p(2×2) asymmetric-dimer reconstruction of clean Ge(100), surface Ge atom (bonded to 2 Ge, and to C of the adsorbate; 0.6 Å below the adsorbate-free surface's top heavy atom) beside reacted CH2 (inserted into a surface Ge-Ge bond), coverage 0.78 × 10¹⁴ cm⁻² by r2SCAN on r2SCAN+rVV10 geometries (remark: other products may be lower; less sure, as electrons probably drifted into a level that the hole pulls down) -> final-state partial charge on Ge from Bader analysis, including the charge of the core hole 0.17 e